{"formula": "TiPd2Be", "sg": "Fm-3m, No. 225", "xc": "r2SCAN meta-GGA", "average volume per atom [A^3/atom]": 13.6}
{"formula": "CuSb16F47", "sg": "P1, No. 1", "case": "spin polarisation off", "xc": "optB86b-vdW", "average volume per atom [A^3/atom]": 16.1}
{"formula": "BaAlAsO", "sg": "Cmcm", "xc": "r2SCAN meta-GGA", "average volume per atom [A^3/atom]": 21.0}
{"formula": "YBiTe", "sg": "P4/nmm, No. 129", "xc": "r2SCAN meta-GGA", "average volume per atom [A^3/atom]": 30.0}
{"formula": "CsRu2As2", "sg": "I4/mmm, No. 139", "xc": "r2SCAN meta-GGA", "average volume per atom [A^3/atom]": 24.4}
{"formula": "CuAl2SnSiAs5", "sg": "P1, No. 1", "xc": "r2SCAN meta-GGA", "average volume per atom [A^3/atom]": 22.9}
{"formula": "NbW8", "sg": "I4/mmm, No. 139", "xc": "r2SCAN meta-GGA", "average volume per atom [A^3/atom]": 16.1}
{"formula": "HfTi2N3", "sg": "C2/m, No. 12", "xc": "r2SCAN meta-GGA", "average volume per atom [A^3/atom]": 10.3}
{"formula": "Li12HgCd5S12", "sg": "C2, No. 5", "xc": "r2SCAN+rVV10", "average volume per atom [A^3/atom]": 19.4}
{"formula": "CaCO3·H2O", "sg": "Cmcm, No. 63", "xc": "r2SCAN+rVV10", "average volume per atom [A^3/atom]": 10.3}
{"formula": "NbWSi", "sg": "P-62m", "xc": "r2SCAN meta-GGA", "average volume per atom [A^3/atom]": 15.4}
{"formula": "VMnCoIr5", "sg": "P4/mmm, No. 123", "xc": "r2SCAN meta-GGA", "average volume per atom [A^3/atom]": 13.6}